Calculated properties

According to r2SCAN+rVV10, hexagonal GST has a DOS-weighted average phonon frequency ω<sub>av</sub> of 97 cm-1, a Debye temperature from the mean lattice vibrational frequency of 187 K, a largest gap in the phonon spectrum of 0 cm-1, an E<sub>ZPE</sub> of 18.1 meV per atom and a c<sub>v</sub> at 298 K of 0.214 kJ/(kg K).
At the DFT-r2SCAN level, ZrIr (No. 63) shows a Zr phonon band center of 174 cm-1 and an Ir phonon band center of 105 cm-1.
At the r2SCAN+rVV10 level, RbAuBr2Cl2 (C2/c) shows a Rb phonon band center of 64 cm-1, an Au phonon band center of 115 cm-1, a Br phonon band center of 109 cm-1 and a Cl phonon band center of 181 cm-1.
According to DFT-r2SCAN, BaHo2O4 (Pnma) has a Ba phonon band center of 115 cm-1, a Ho phonon band center of 140 cm-1 and an O phonon band center of 370 cm-1.
At the DFT-r2SCAN level, Mg<sub>3</sub>Mo<sub>2</sub>Al<sub>18</sub> (No. 227) shows a Mg phonon band center of 177 cm-1, a Mo phonon band center of 201 cm-1 and an Al phonon band center of 245 cm-1.
At the DFT-r2SCAN level, SrSnF<sub>6</sub> (No. 148) shows a Sr phonon band center of 144 cm-1, a Sn phonon band center of 225 cm-1 and a F phonon band center of 273 cm-1.
According to DFT-r2SCAN, P2O5 (Fdd2) has a P phonon band center of 631 cm-1 and an O phonon band center of 544 cm-1.
At the r2SCAN+rVV10 level, Y<sub>2</sub>SeS<sub>2</sub> (No. 71) shows an Y phonon band center of 149 cm-1, a Se phonon band center of 124 cm-1 and a S phonon band center of 238 cm-1.
According to DFT-r2SCAN, cubic palladium diselenide has a Pd phonon band center of 111 cm-1 and a Se phonon band center of 141 cm-1.
At the DFT-r2SCAN level, filled skutterudite CeRu4As12 shows a DOS-weighted average phonon frequency ω<sub>av</sub> of 188 cm-1, a Debye temperature from the mean lattice vibrational frequency of 362 K, a largest gap in the phonon spectrum of 0 cm-1, an E<sub>ZPE</sub> of 35.1 meV per atom and a c<sub>v</sub> at 298 K of 0.273 kJ/(kg K).
At the DFT-r2SCAN level, KNaGdTaO<sub>5</sub> (No. 129) shows a K phonon band center of 110 cm-1, a Na phonon band center of 242 cm-1, a Gd phonon band center of 124 cm-1, a Ta phonon band center of 191 cm-1 and an O phonon band center of 420 cm-1.
At the r2SCAN+rVV10 level, Ba<sub>2</sub>ZnAs<sub>2</sub> (No. 72) shows a Ba phonon band center of 82 cm-1, a Zn phonon band center of 140 cm-1 and an As phonon band center of 128 cm-1.